Computed values

Task: estimate the DFT (r2SCAN) result for CuNbO4 (space group I4/mcm).
Answer: E_form -1.87 eV atom⁻¹

Q: What does r2SCAN+D4 give for Ti2V (space group P-3m1)?
A: The B0 is 112 GPa.

Q: What does hybrid DFT (HSE06) give for Ba2AgO3 (space group Immm)?
A: The calculated bandgap energy is 1.25 eV.

Task: estimate the DFT (r2SCAN) result for LaAu3Zn5 (space group P4/mmm).
Answer: magnetization M 0.00 μB per atom